PBEsol predicts that NbLiO3 (C2/m) has a minimum first-shell distance around Li of 2.043 Å and a first-shell Li bond distance (max.) of 2.074 Å.